Relaxed structures from a DFT study of Co on Hf's site in HfZrO4 (P-1)

They can include metastable forms and reference structures, such as a clean host or a free molecule. Learned potentials proposed many of the starting structures, and made any amorphous part.

A periodic cell (CoHf11O48Zr12, charge +3, net moment 4 μB), relaxed in DD-RSH-CAM with forces of up to 0.16 eV/Å left:
72
Lattice="-6.0065 5.1987 -5.2178 -6.0416 -5.2094 -5.2139 -3.3502 0.0228 10.493" pbc="T T T"
O -8.576 -0.932 -7.118
Zr -10.233 0.171 -6.697
Hf -7.342 -2.308 -6.297
Hf -7.336 2.803 -6.328
O -9.018 1.653 -6
O -10.944 -1.288 -5.324
O -6.238 -3.959 -5.109
O -11.366 1.254 -5.109
O -6.227 1.378 -5.091
O -8.163 -1.64 -4.47
O -8.158 3.539 -4.506
Hf -9.813 2.391 -4.179
Hf -9.802 -2.798 -4.088
Zr -6.966 -0.139 -3.801
Zr -12.045 -0.243 -3.689
O -8.597 0.934 -3.393
O -5.109 -1.246 -2.848
O -10.471 -1.337 -2.709
O -5.368 3.883 -2.724
O -5.742 -3.851 -2.548
O -10.883 1.321 -2.504
O -5.74 1.337 -2.465
O -7.515 -0.911 -1.903
O -2.527 -0.925 -1.914
O -12.793 -0.925 -1.828
O -7.731 4.232 -1.848
Zr -14.479 0.13 -1.51
Zr -9.29 0.193 -1.519
Zr -4.159 0.317 -1.447
Hf -6.462 2.808 -1.077
Hf -6.496 -2.441 -1.038
O -8.121 -3.568 -0.703
O -8.153 1.681 -0.74
O -2.939 1.683 -0.706
O -4.91 -1.268 -0.19
O -9.973 -1.275 -0.115
O -10.481 1.264 0.11
O -5.317 1.296 0.166
O -7.203 -1.68 0.771
O -12.344 -1.638 0.783
O -7.281 3.571 0.754
Hf -8.876 -2.789 1.135
Hf -8.918 2.373 1.116
Zr -11.059 -0.252 1.513
Zr -0.981 -0.279 1.547
Zr -6.021 -0.189 1.535
O -12.776 0.932 1.888
O -7.694 0.925 1.862
O -2.574 0.945 1.926
O -7.641 -4.196 1.98
O -4.465 -1.35 2.492
O -9.575 -1.34 2.495
O -9.519 3.905 2.53
O -10.02 1.366 2.747
O -10.023 -3.86 2.784
O -4.899 1.328 2.784
O -6.789 -0.962 3.462
Zr -3.365 0.229 3.734
Zr -8.441 0.266 3.754
Hf -5.536 -2.461 4.012
Hf -5.544 2.827 4.164
O -7.226 1.704 4.517
O -7.255 -3.526 4.658
O -9.294 -1.074 5.066
O -4.379 -1.294 5.241
O -9.135 3.964 5.158
O -4.387 1.316 5.386
Co -8.103 -3.537 6.313
Hf -8.006 2.443 6.361
O -7.611 -1.698 6.799
Zr -5.047 -0.018 6.89
O -6.772 0.972 7.126

A periodic cell (CoHf11O48Zr12, charge +1, net moment 4 μB), relaxed in DD-RSH-CAM with forces of up to 0.21 eV/Å left:
72
Lattice="-6.0065 5.1987 -5.2178 -6.0416 -5.2094 -5.2139 -3.3502 0.0228 10.493" pbc="T T T"
O -8.579 -0.895 -7.11
Zr -10.314 0.188 -6.644
Hf -7.394 -2.38 -6.305
Hf -7.378 2.792 -6.28
O -9.07 1.68 -6.017
O -10.952 -1.284 -5.304
O -6.234 1.278 -5.085
O -6.087 -3.865 -5.039
O -11.346 1.262 -4.996
O -8.151 -1.685 -4.475
O -8.109 3.516 -4.446
Hf -9.829 -2.826 -4.099
Hf -9.777 2.388 -4.099
Zr -6.913 -0.257 -3.69
Zr -12.057 -0.218 -3.625
O -8.593 0.902 -3.357
O -5.385 -1.449 -2.785
O -10.506 -1.334 -2.692
O -5.32 3.837 -2.716
O -5.79 1.311 -2.46
O -10.883 1.359 -2.424
O -5.898 -4.046 -2.288
O -2.545 -0.923 -1.858
O -12.839 -0.916 -1.779
O -7.673 -0.946 -1.831
O -7.685 4.247 -1.841
Zr -14.586 0.138 -1.462
Zr -9.329 0.214 -1.492
Zr -4.23 0.198 -1.5
Hf -6.451 -2.427 -1.092
Hf -6.471 2.807 -1.066
O -3.021 1.672 -0.756
O -8.159 -3.539 -0.685
O -8.153 1.689 -0.719
O -10.038 -1.269 -0.073
O -4.914 -1.282 -0.127
O -10.48 1.284 0.176
O -5.344 1.273 0.157
O -7.237 -1.684 0.787
O -12.395 -1.625 0.818
O -7.236 3.546 0.803
Hf -8.916 -2.818 1.137
Hf -8.907 2.39 1.137
Zr -11.09 -0.25 1.544
Zr -6.039 -0.227 1.529
Zr -0.854 -0.169 1.563
O -12.943 1.047 1.757
O -7.715 0.922 1.886
O -2.552 0.947 1.877
O -7.698 -4.208 2.008
O -9.601 -1.352 2.52
O -4.451 -1.322 2.503
O -9.581 3.872 2.547
O -10.089 -3.887 2.814
O -10.051 1.34 2.779
O -4.884 1.356 2.775
O -6.774 -0.92 3.415
Zr -3.31 0.25 3.726
Zr -8.452 0.256 3.756
Hf -5.459 -2.322 4.137
Hf -5.565 2.828 4.173
O -7.236 -3.478 4.342
O -7.256 1.711 4.507
O -9.168 -1.217 5.113
O -4.021 -1.241 5.152
O -9.158 3.949 5.172
O -4.462 1.297 5.406
O -6.396 -1.731 5.993
Co -8.069 -2.528 6.15
Hf -8.038 2.399 6.374
Zr -5.176 -0.203 6.788
O -6.84 0.915 7.102
